First-principles data

| crystal | space group | case | method | remark | energy of formation [eV per atom] | lab value |
|---|---|---|---|---|---|---|
| CuNi3Sn2Bi | Cm, No. 8 | - | revTPSS | doubtful: it includes the strain energy of another functional's geometry | -0.08 | - |
| willemite-II trisilicon tetranitride | - | - | vdW-DF-cx | doubtful: it includes the strain energy of another functional's geometry | -1.29 | Si3N4 (β, P63): formation enthalpy -827.8 kJ/mol, or -1.226 eV/atom |
| TiSiCO6 | P2, No. 3 | - | SevenNet-0+D3(BJ) (machine-learned potential) | - | -2.24 | - |
| InGaAsCl | P3m1, No. 156 | - | rev-vdW-DF2 | - | -0.25 | - |
| PtPdGeSi | Pmc21, No. 26 | - | PBE | doubtful: it includes the strain energy of another functional's geometry | -0.52 | - |
| GaAlBAs3 | P63mc, No. 186 | - | LDA | doubtful: it includes the strain energy of another functional's geometry | 0.16 | - |
| Sn5C3 | P-43m, No. 215 | - | LDA | - | 1.02 | - |
| CoMnNiO4 | Imma, No. 74 | - | PBE+U | - | -1.57 | - |
| hexagonal tungsten monocarbide | P-6m2, No. 187 | - | BLYP | - | -0.23 | formation enthalpy -0.197 eV/atom (hexagonal) |
| LiNiFeF6 | P321, No. 150 | - | PBE+U | - | -2.68 | - |
| Mg2ZnSTe2 | P3m1 | - | PBE | - | -0.75 | - |
| ordered Sn0.125Si0.375Ge0.5 | Pmm2, No. 25 | - | PET-OMAD-S (machine-learned potential) | - | 0.04 | - |
| TiSiC2 | P3m1, No. 156 | 25% unlike-species pairs, P3m1 ordering | MACE-MPA-0 (machine-learned potential) | - | -0.14 | - |
| TaVN2 | P3m1, No. 156 | - | PET-MAD-S 1.6 (machine-learned potential) | - | -1.13 | - |
| ZnSe2 | P-3m1 | - | PET-MAD-S 1.6 (machine-learned potential) | doubtful: it includes the strain energy of another functional's geometry | -0.14 | - |
| PbTiO2Te | Pmm2 | - | PBE | doubtful: it includes the strain energy of another functional's geometry | -1.49 | - |